Calculated properties

- beta-trisilicon tetranitride, interstitial Ag, overall spin moment 0 μB when the defect charge is +1, 1 μB when it is 0: r²SCAN (remark: such values missed their lab check) 0 K emission peak width (FWHM) for capture of a VBM hole by the 0 charge state 0.60 eV
- sapphire (aluminum(III) oxide), Se atom occupying an O lattice site, overall spin moment 1 μB when the defect charge is +5, 0 μB when it is +4: HSE06 (remark: it has rearranged away from the named sites; an unsure charge correction; such values missed their lab check) PL FWHM (0 K, electron capture, initial charge +5) 0.61 eV